Calculated properties

| compound | symmetry | system | functional | remark | ⁶⁹Ga isotropic hyperfine coupling [MHz] | Ga-69 dipolar hyperfine constant A_dip (A∥ = A_iso + 2A_dip) [MHz] |
|---|---|---|---|---|---|---|
| wurtzite GaN | P63mc | Mn on Ga's site next to interstitial Li, charge 0, spin 5/2, about Cs symmetry, nucleus: Ga with 4 N at 1.93 to 1.96 Å, 3.14 Å from the atom with the most spin, mean of 2 alike | DD-PBE0 on HSE06 geometries | the isotropic part lacks core polarization | 7.10 | 0.59 |
| zinc-blende gallium arsenide | - | W at an interstitial site (W_i), charge +1, spin 1/2, about C3v symmetry, nucleus: Ga with 4 As at 2.40 to 2.59 Å and 1 W at 2.58 Å, 2.58 Å from the atom with the most spin, mean of 3 alike | PBEsol on HSE06 geometries | the isotropic part lacks core polarization | -28.7 | -0.82 |
| beta-gallium oxide | C2/m | K dopant on a Ga site (K_Ga), charge +2, spin 2, on the Ga site with 4 O at a mean 1.84 Å, about C1 symmetry, nucleus: Ga with 6 O at 1.87 to 2.10 Å, 5.03 Å from the atom with the most spin | DFT-HSE06 | a lower, rearranged state exists; the ground state is unsure; the isotropic part lacks core polarization | -24.2 | -0.48 |
| zinc-blende gallium phosphide | - | Ge dopant on a P site (Ge_P), charge 0, spin 1/2, about C1 symmetry, nucleus: Ga with 3 P at 2.36 to 2.37 Å and 1 Ge at 2.38 Å, 2.38 Å from the atom with the most spin | DD-PBE0 on HSE06 geometries | sensitive to the k-mesh; the isotropic part lacks core polarization | -39.7 | -0.77 |
| alpha-alumina | - | Ga–H complex (Ga_Al–H_i), charge 0, spin 1/2, about C3 symmetry, nucleus: Ga with 1 H at 1.86 Å and 6 O at 1.93 to 2.05 Å, part of the defect, 1.86 Å from the atom with the most spin | DD-PBE0 on HSE06 geometries | this charge is never the stable one; the isotropic part lacks core polarization | -123 | 12.7 |